DFT results

Formula	Space group	System	Method	Remark	Result
CoPtNiSi3	R3m	-	PET-OMat-S (machine-learned potential)	-	shear modulus (Hill average) 17.21 GPa; Young's modulus (Hill average) 49.72 GPa; elastic constant C11 185.6 GPa; elastic constant C12 153.4 GPa; elastic constant C13 137.6 GPa; elastic constant C33 145.2 GPa
InSiTe3	P-31m	+0.8% biaxial strain in the (0001) plane	r2SCAN+D3(BJ)	without LO-TO splitting	highest zone-center phonon frequency 489 cm-1